Calculated properties

clean GaAs(001) with the β2(2×4) reconstruction, reaction Sb(CH3)3(g) → Sb(CH3)2* + CH3* (dissociative adsorption; Sb(CH3)2 goes to the As atom and CH3 to the Ga atom) at a threefold atom at the trench's edge and the dimer atom that it bears (bare Ga and bare As), 2.55 nm² surface cell by transition-state theory on r²SCAN+rVV10 (remark: this method missed its lab check on barriers; a higher saddle may lie on the way; a lower path may exist) → log10(rate/s⁻¹) per free site from the gas at 1 Torr, 400 °C -4.4, log10(rate/s⁻¹) per free site from the gas at 1 Torr, 550 °C -3.5, log10(rate/s⁻¹) per free site from the gas at 1 Torr, 700 °C -2.9, log10 k<sub>ads</sub>→TS (k in s⁻¹) at 400 °C -0.7, log10 k<sub>ads</sub>→TS (k in s⁻¹) at 550 °C 1.6, log10 k<sub>ads</sub>→TS (k in s⁻¹) at 700 °C 3.3
Ge(001)-(2×1):H surface, apart from the reacting sites, reaction SiH3CH3(g) → SiH2CH3* + H* (dissociative adsorption; SiH2CH3 goes to the Ge atom and H to the Sn atom) at the two atoms of one dimer (bare Ge and bare Sn), 2.56 nm² surface cell by transition-state theory on r²SCAN+rVV10 (remark: this method missed its lab check on barriers) → log10(rate/s⁻¹) per free site from the gas at 1 Torr, 300 °C -2.3, log10(rate/s⁻¹) per free site from the gas at 1 Torr, 400 °C -1.7, log10(rate/s⁻¹) per free site from the gas at 1 Torr, 500 °C -1.1, log10 k<sub>ads</sub>→TS (k in s⁻¹) at 300 °C 4.3, log10 k<sub>ads</sub>→TS (k in s⁻¹) at 400 °C 5.5, log10 k<sub>ads</sub>→TS (k in s⁻¹) at 500 °C 6.4
(100)-oriented Si<sub>0.5</sub>Ge<sub>0.5</sub> with a 2×1 surface whose dimer atoms each carry one H, etch step H2O2(g) → H2O (near the surface, with no covalent bond to it) + O (on a further Ge and its neighbour Si), with the surface's Ge-Si parted (the first reaction of H2O2 near the Si-Si back bond of (*GeH)(*Si)2SiH), near the site: one Si that starts bonded to Si at 2.35, Ge at 2.38, Ge at 2.40 and Ge at 2.41 Å, 1.22 nm² cell by transition-state theory on r²SCAN+rVV10 (remark: this method missed its lab check on barriers; a structure isn't fully relaxed; another bond may react more easily; one random arrangement of the alloy) → log10(r/s⁻¹) for barrier crossing per vacant site from the gas at 1 Torr and 25 °C -2.6, log10(r/s⁻¹) for barrier crossing per vacant site from the gas at 1 Torr and 250 °C -0.3, log10(r/s⁻¹) for barrier crossing per vacant site from the gas at 1 Torr and 600 °C 1.2, log10 of the elementary-step rate constant in s⁻¹ from the adsorbed state at T = 25 °C 2.7, log10 of the elementary-step rate constant in s⁻¹ from the adsorbed state at T = 250 °C 6.7, log10 of the elementary-step rate constant in s⁻¹ from the adsorbed state at T = 600 °C 9.0
(101)-oriented SiO<sub>2</sub> in the alpha-cristobalite phase with 4.9 surface F atoms per nm², etch step (*O)3SiF + CF3(g) → (*O)2SiF(CF3) + *O• (CF3• breaking the Si-O back bond, from the Si side), 1.63 nm² surface cell by transition-state theory on HSE06-D3(BJ)//r²SCAN+rVV10 (remark: this method missed its lab check on barriers; a lower path may exist; semilocal DFT tends to lower or remove radicals' barriers) → log10(r/s⁻¹) for barrier crossing per vacant site from the gas at 1 Torr and 25 °C -42.6, log10(r/s⁻¹) for barrier crossing per vacant site from the gas at 1 Torr and 250 °C -23.5, log10(r/s⁻¹) for barrier crossing per vacant site from the gas at 1 Torr and 600 °C -13.1, log10 of the elementary-step rate constant in s⁻¹ from the adsorbed state at T = 25 °C -34.0
bare zinc-blende ZnS(110), etch step CH3F(g) → CH3 (on 1 S) + F (on 1 Zn) (CH3F breaking its C-F bond), 1.22 nm² cell by transition-state theory on r²SCAN+rVV10 (remark: not checked against measurements) → log10(rate/s⁻¹) per free site, from the gas at 1 Torr and 25 °C -9.3, log10(rate/s⁻¹) per free site, from the gas at 1 Torr and 250 °C -4.6, log10(rate/s⁻¹) per free site, from the gas at 1 Torr and 600 °C -1.8, log10 k<sub>ads</sub>→TS (s⁻¹) at 25 °C, adsorbed state as reactant -7.0, log10 k<sub>ads</sub>→TS (s⁻¹) at 250 °C, adsorbed state as reactant 0.8, log10 k<sub>ads</sub>→TS (s⁻¹) at 600 °C, adsorbed state as reactant 5.1
β-Si3N4(0001) with 6.0 NH2 and 6.0 NH per nm², etch step (*N)SiF3 + FNO(g) → *N(NO) + SiF4(g) (FNO breaking the last Si-N back bond; once the site has reacted with 2 HF), 1.50 nm² cell by transition-state theory on RPBE//r²SCAN+rVV10 (remark: r2SCAN+rVV10 missed its lab check on barriers; a lower path may exist) → log10(r/s⁻¹) for barrier crossing per vacant site from the gas at 1 Torr and 25 °C -15.1, log10(r/s⁻¹) for barrier crossing per vacant site from the gas at 1 Torr and 250 °C -8.4, log10(r/s⁻¹) for barrier crossing per vacant site from the gas at 1 Torr and 600 °C -4.6
H-terminated Ge(111) (one H per surface Ge atom), etch step (*Ge)GeBr3 + HCl(g) → *GeH + GeBr3Cl(g) (HCl breaking the last Ge-Ge back bond), 1.25 nm² surface cell by transition-state theory on RPBE//r²SCAN+rVV10 (remark: r2SCAN+rVV10 missed its lab check on barriers; a barrierless path may exist) → log10(r/s⁻¹) for barrier crossing per vacant site from the gas at 1 Torr and 25 °C -35.5, log10(r/s⁻¹) for barrier crossing per vacant site from the gas at 1 Torr and 250 °C -19.0, log10(r/s⁻¹) for barrier crossing per vacant site from the gas at 1 Torr and 600 °C -10.0
wurtzite ZnO(10-10) surface, hydroxylated to 3.0 terminal OH nm⁻² and 3.0 bridging OH nm⁻², with 3.0 H<sub>2</sub>O nm⁻², reaction O-H* + GaMe3 → O-GaMe2* + CH4 (first ligand exchange), 1.34 nm² surface cell by transition-state theory on r²SCAN+rVV10 (remark: this method missed its lab check on barriers) → log10(rate/s⁻¹) per free site from the gas at 1 Torr, 200 °C 4.0, log10(rate/s⁻¹) per free site from the gas at 1 Torr, 300 °C 3.4, log10(rate/s⁻¹) per free site from the gas at 1 Torr, 400 °C 2.9, log10 k<sub>ads</sub>→TS (k in s⁻¹) at 100 °C 4.7, log10 k<sub>ads</sub>→TS (k in s⁻¹) at 200 °C 6.5, log10 k<sub>ads</sub>→TS (k in s⁻¹) at 300 °C 7.6
4H-SiC(0001), with one H on each top Si atom, etch step (*C)3Si• + SF6(g) → (*C)3SiF + SF5(g) (the dangling bond taking F from SF6), 0.98 nm² cell by transition-state theory on r²SCAN+rVV10 (remark: this method missed its lab check on barriers; on the hexagonally stacked one of this polytype's two terraces; semilocal DFT tends to lower or remove radicals' barriers) → log10(r/s⁻¹) for barrier crossing per vacant site from the gas at 1 Torr and 25 °C 2.8, log10(r/s⁻¹) for barrier crossing per vacant site from the gas at 1 Torr and 250 °C 3.2, log10(r/s⁻¹) for barrier crossing per vacant site from the gas at 1 Torr and 600 °C 3.6, log10 of the elementary-step rate constant in s⁻¹ from the adsorbed state at T = 25 °C 11.1, log10 of the elementary-step rate constant in s⁻¹ from the adsorbed state at T = 250 °C 12.1
Si(110), with one F on each top Si atom, etch step (*Si)(*SiF)SiF2 + HCl(g) → (*Si)SiClF2 + *SiHF (HCl breaking the Si-Si chain bond; once the site has reacted with 1 F2), 1.25 nm² cell by transition-state theory on RPBE//r²SCAN+rVV10 (remark: r2SCAN+rVV10 missed its lab check on barriers) → log10(r/s⁻¹) for barrier crossing per vacant site from the gas at 1 Torr and 25 °C -28.5, log10(r/s⁻¹) for barrier crossing per vacant site from the gas at 1 Torr and 250 °C -15.2, log10(r/s⁻¹) for barrier crossing per vacant site from the gas at 1 Torr and 600 °C -8.0
bare GaP(110) surface, etch step CH3Cl(g) → CH3 (on 1 P) + Cl (on 1 Ga) (CH3Cl breaking its C-Cl bond), 1.25 nm² surface cell by transition-state theory on r²SCAN+rVV10 (remark: not checked against measurements) → log10(rate/s⁻¹) per free site, from the gas at 1 Torr and 25 °C -0.3, log10(rate/s⁻¹) per free site, from the gas at 1 Torr and 250 °C 0.6, log10(rate/s⁻¹) per free site, from the gas at 1 Torr and 600 °C 1.3, log10 k<sub>ads</sub>→TS (s⁻¹) at 25 °C, adsorbed state as reactant 1.1, log10 k<sub>ads</sub>→TS (s⁻¹) at 250 °C, adsorbed state as reactant 5.8, log10 k<sub>ads</sub>→TS (s⁻¹) at 600 °C, adsorbed state as reactant 8.3
otherwise adsorbate-free AlN(10-10) surface, reaction SiH4(g) + NH2* → NH(SiH3)* + H2(g) (exchange with a surface group; the two bonds swap partners) at a surface Al atom, N-H at a neighbouring site, 1.23 nm² periodic surface cell by transition-state theory on RPBE//r²SCAN+rVV10 (remark: not checked against measurements; other bonds change too) → log10(rate/s⁻¹) per free site from the gas at 1 Torr, 1100 °C -4.2, log10(rate/s⁻¹) per free site from the gas at 1 Torr, 1350 °C -3.2, log10(rate/s⁻¹) per free site from the gas at 1 Torr, 1600 °C -2.4
GaN(0001), 3/4 OH- and 1/4 H<sub>2</sub>O-terminated at the surface Ga atoms, reaction O-H* + TiCl4 → O-TiCl3* + HCl (first ligand exchange), 1.05 nm² surface cell by transition-state theory on rev-vdW-DF2//r²SCAN+rVV10 (remark: r2SCAN+rVV10 missed its lab check on barriers; a higher saddle may lie on the way; other bonds change too; the polar slab has an unscreened field; the saddle may be that of another motion) → log10(rate/s⁻¹) per free site from the gas at 1 Torr, 200 °C -0.7, log10(rate/s⁻¹) per free site from the gas at 1 Torr, 300 °C -0.4, log10(rate/s⁻¹) per free site from the gas at 1 Torr, 400 °C -0.2, log10 k<sub>ads</sub>→TS (k in s⁻¹) at 100 °C -4.3, log10 k<sub>ads</sub>→TS (k in s⁻¹) at 200 °C -0.5, log10 k<sub>ads</sub>→TS (k in s⁻¹) at 300 °C 2.0
bare (110) surface of In<sub>0.5</sub>Ga<sub>0.5</sub>As, etch step NF3(g) → F (on 1 In) + NF2 (on 1 As) (NF3 breaking its N-F bond), 1.46 nm² surface cell by transition-state theory on r²SCAN+rVV10 (remark: not checked against measurements; the alloy is an ordered stand-in) → log10(r/s⁻¹) for barrier crossing per vacant site from the gas at 1 Torr and 25 °C 4.6, log10(r/s⁻¹) for barrier crossing per vacant site from the gas at 1 Torr and 250 °C 3.8, log10(r/s⁻¹) for barrier crossing per vacant site from the gas at 1 Torr and 600 °C 3.5, log10 of the elementary-step rate constant in s⁻¹ from the adsorbed state at T = 25 °C 11.4, log10 of the elementary-step rate constant in s⁻¹ from the adsorbed state at T = 250 °C 11.8, log10 of the elementary-step rate constant in s⁻¹ from the adsorbed state at T = 600 °C 12.0
hydroxylated α-Al<sub>2</sub>O<sub>3</sub>(0001), with 15.3 bridging OH per nm², reaction O-Si(SiCl3)Cl2* + H2O → O-Si(SiCl3)Cl(OH)* + HCl (co-reactant's ligand exchange; following O-H* + Si2Cl6 → O-Si(SiCl3)Cl2* + HCl; the grafted Si is bonded to one O and two OH of the surface; SiCl3 = trichlorosilyl), 1.37 nm² supercell by transition-state theory on r²SCAN+rVV10 (remark: this method missed its lab check on barriers; the products lie above the transition state; the saddle may be that of another motion) → log10(r/s⁻¹) per free site from the gas at 1 Torr and 300 °C 4.9, log10(r/s⁻¹) per free site from the gas at 1 Torr and 400 °C 4.6, log10 surface reaction rate constant (s⁻¹, from the adsorbed state, 100 °C) 6.1, log10 surface reaction rate constant (s⁻¹, from the adsorbed state, 200 °C) 7.4, log10 surface reaction rate constant (s⁻¹, from the adsorbed state, 300 °C) 8.2, log10 surface reaction rate constant (s⁻¹, from the adsorbed state, 400 °C) 8.9
(0001) LaF<sub>3</sub> surface, ligand transfer F* + SiFCl3 → Cl* + SiF2Cl2, which hands Cl to a top La atom (originally bonded to 9 F), 1.33 nm² surface cell by transition-state theory on RPBE//r²SCAN+rVV10 (remark: r2SCAN+rVV10 missed its lab check on barriers; a lower path may exist; other bonds change too) → log10(rate/s⁻¹) per free site, from the gas at 1 Torr and 150 °C -9.3, log10(rate/s⁻¹) per free site, from the gas at 1 Torr and 250 °C -7.4, log10(rate/s⁻¹) per free site, from the gas at 1 Torr and 350 °C -6.1
fluorinated m-HfO<sub>2</sub>(-111) with 18.3 F/nm², ligand transfer F* + CCl4 → Cl* + CFCl3, which hands Cl to a top Hf atom (originally bonded to 5 F and 3 O), 1.31 nm² surface cell by transition-state theory on r²SCAN+rVV10 (remark: this method missed its lab check on barriers; a lower path may exist; the products lie above the transition state; the starting site has a lower form; the surface is metastable, as it has a lower form) → log10(rate/s⁻¹) per free site, from the gas at 1 Torr and 150 °C -5.8, log10(rate/s⁻¹) per free site, from the gas at 1 Torr and 250 °C -4.4, log10(rate/s⁻¹) per free site, from the gas at 1 Torr and 350 °C -3.4, log10 k<sub>ads</sub>→TS (s⁻¹) at 150 °C, adsorbed state as reactant -0.1, log10 k<sub>ads</sub>→TS (s⁻¹) at 250 °C, adsorbed state as reactant 2.3, log10 k<sub>ads</sub>→TS (s⁻¹) at 350 °C, adsorbed state as reactant 3.8
bare (110) surface of GaSb, etch step CH3Cl(g) → CH3 (on 1 Sb) + Cl (on 1 Ga) (CH3Cl breaking its C-Cl bond), 1.58 nm² surface cell by transition-state theory on RPBE//r²SCAN+rVV10 (remark: not checked against measurements) → log10(r/s⁻¹) for barrier crossing per vacant site from the gas at 1 Torr and 25 °C -12.0, log10(r/s⁻¹) for barrier crossing per vacant site from the gas at 1 Torr and 250 °C -5.9, log10(r/s⁻¹) for barrier crossing per vacant site from the gas at 1 Torr and 600 °C -2.5
amorphous-phase HfF<sub>4</sub>, ligand transfer F* + HCOOH → HCOO* + HF, which hands HCOO to a top Hf atom (originally bonded to 6 F), 1.39 nm² surface cell by transition-state theory on HSE06-D3(BJ)//r²SCAN+rVV10 (remark: r2SCAN+rVV10 missed its lab check on barriers; a lower path may exist; one site of one small amorphous model) → log10(rate/s⁻¹) per free site, from the gas at 1 Torr and 350 °C -2.9, log10 k<sub>ads</sub>→TS (s⁻¹) at 150 °C, adsorbed state as reactant -8.9, log10 k<sub>ads</sub>→TS (s⁻¹) at 250 °C, adsorbed state as reactant -4.7, log10 k<sub>ads</sub>→TS (s⁻¹) at 350 °C, adsorbed state as reactant -1.8
β-ZrF<sub>4</sub> (100) surface, ligand transfer F* + TiCl4 → Cl* + TiFCl3, which hands Cl to a top Zr atom (originally bonded to 6 F; already with 1 Cl in place of as many F), 1.54 nm² surface cell by transition-state theory on RPBE//r²SCAN+rVV10 (remark: r2SCAN+rVV10 missed its lab check on barriers; a higher saddle may lie on the way; a lower path may exist) → log10(rate/s⁻¹) per free site, from the gas at 1 Torr and 150 °C -23.3, log10(rate/s⁻¹) per free site, from the gas at 1 Torr and 250 °C -18.7, log10(rate/s⁻¹) per free site, from the gas at 1 Torr and 350 °C -15.6